Calculated properties

Compound, Space group, System, Functional, Remark, Result
rhombohedral HgCdTeSe, "R3m, rhombohedral", Se-site vacancy, the study of a defect in HSE06 (with r2SCAN+rVV10's lattice and size correction), -, depth of the deepest anion vacancy level from the nearest band edge (HSE06) 0.15 eV; HSE06 donor ionization energy 0.15 eV
calcium-ferrite-type CaGa₂O₄, -, O-site vacancy, the study of a defect in HSE06 (with r2SCAN's lattice and size correction), -, depth of the deepest anion vacancy level from the nearest band edge (HSE06) 1.47 eV; HSE06 donor ionization energy 1.47 eV
tetragonal PrSF, "P4/nmm, tetragonal", F-site vacancy, a hydrogen-like model (on r2SCAN+rVV10's band mass), a hydrogen-like estimate; 4f levels left out, depth of the deepest anion vacancy level from the nearest band edge (HSE06) 0.03 eV; HSE06 donor ionization energy 0.03 eV
orthorhombic SrTi₂O₅, "Cmcm, orthorhombic", O-site vacancy, the study of a defect in HSE06 (with r2SCAN's lattice and size correction), -, depth of the deepest anion vacancy level from the nearest band edge (HSE06) 0.33 eV
tetragonal ZrOS, -, O-site vacancy, the study of a defect in HSE06 (on r2SCAN+rVV10's structures), -, depth of the deepest anion vacancy level from the nearest band edge (HSE06) 0.76 eV; HSE06 donor ionization energy 0.51 eV
HfZr2Se6, P-3m1, Se vacancy, the study of a defect in HSE06 (in r2SCAN+rVV10's lattice), -, depth of the deepest anion vacancy level from the nearest band edge (HSE06) 0.40 eV